Simulation summary

1. (101) face of alpha-cristobalite SiO2 carrying 4.9 hydroxyls per square nanometre as single silanols, N atom (in C4H14N3Sn; bonded to 2 H and Sn; accepting an H bond from O) of the adsorbed product of the step O-Sn(NMe2)3* + NH3 → O-Sn(NH2)(NMe2)2* + HNMe2 (earlier: Sn(NMe2)4 binds at O-H and loses NMe2 as HNMe2), θ = 0.61 nm⁻²: PBEsol ΔSCF on r2SCAN+rVV10 geometries (remark: its lab check passed, but had no case like this; the product may have lower forms) N 1s XPS peak position on a binding-energy scale zeroed at the adsorbate-free surface's vacuum level and calibrated with one measured line 404.74 eV
2. β-Si3N4(0001) with 6.0 NH2 and 6.0 NH per nm², surface N atom (bonded to Si, and to Mo of the adsorbate; accepting an H bond from N; level with the adsorbate-free surface's top heavy atom) beside the adsorbed product of the step N-MoF5* + N2H4 → N-MoF4(NHNH2)* + HF (earlier: MoF6 binds at N-H and loses F as HF), coverage 0.67 per nm²: r2SCAN ΔSCF on r2SCAN+rVV10 geometries (remark: its lab check passed, but had no case like this; the product may have lower forms) N 1s XPS peak position on a binding-energy scale zeroed at the adsorbate-free surface's vacuum level and calibrated with one measured line 400.67 eV, ΔBE(N 1s) vs. the substrate peak 0.25 eV, initial-state contribution to the N 1s core-level shift relative to the substrate peak 0.71 eV, screening component of the substrate-referenced nitrogen 1s binding-energy shift -0.46 eV
3. clean TiN(100), surface N atom (bonded to 5 Ti, and to Hf of the adsorbate; 0.1 Å above the adsorbate-free surface's top heavy atom) beside the adsorbed product of the step HfCp(NMe2)3 → Hf(C5H5)(NMe2)2* + NMe2*, θ = 0.86 nm⁻²: RPBE ΔSCF on r2SCAN+rVV10 geometries (remark: its lab check passed, but had no case like this; the program warned about the relaxation's electronic state; the product may have lower forms) N 1s core-level binding energy relative to EF (calibrated against one experimental peak) 397.58 eV, ΔBE(N 1s) vs. the substrate peak 0.36 eV
4. hydroxyl-covered monoclinic HfO2(-111) with OH densities of 2.3 nm⁻² (terminal) and 2.3 nm⁻² (bridging), N atom (bonded to 2 C and Si, and to Hf of the surface) of intact adsorbed SiMe2(NMe2)2, θ = 0.76 nm⁻²: HSE06 ΔSCF on r2SCAN+rVV10 geometries (remark: its lab check passed, but had no case like this) N 1s XPS peak position on a binding-energy scale zeroed at the adsorbate-free surface's vacuum level and calibrated with one measured line 404.15 eV